Computed values

At the hybrid DFT (HSE06) level, Bi_{Cd} in hawleyite (CdS) shows a shortest Bi–S separation, defect charge +1 of 2.66 Å and an off-center displacement of Bi (charge state +1) of 0.09 Å.